At the transition-state theory on HSE06-D3(BJ)//r2SCAN+rVV10 level, the reaction [C6H5N]H* + Ru(EtCp)2 → [C6H5N]Ru(EtCp)* + EtCpH (Ru(EtCp)2 = bis(ethylcyclopentadienyl)ruthenium) at a full inhibitor layer of aniline (bound by aniline → C6H6N* + H*; 1.7 per nm²) on clean a-HfO2 surface (surface cell area 1.19 nm², p = 10 Pa) (remark: not checked against measurements; crowded by its periodic images; one patch of a glass that a learned potential made; with estimated vibrations) shows an Arrhenius activation energy at 250 °C, relative to the adsorbed state of 3.48 eV and a log k (base 10, k in s⁻¹) for the surface reaction from the adsorbed state at 250 °C of -19.7.
At the rev-vdW-DF2//r2SCAN+rVV10 level, the reaction [C8H18O3P]* + HfCl4 → Cl* + [C8H18O3P]HfCl3* at a full inhibitor layer of octylphosphonic acid (bound by OctPO3H2 → PC8H18O3* + ½ H2; 5.7 per nm²) on bare Ru(0001) (1.57 nm² cell) (remark: not checked against measurements; a lower path may exist; the top may be a constrained point on the way into the layer) shows an apparent activation energy relative to the separated reactants of 3.63 eV.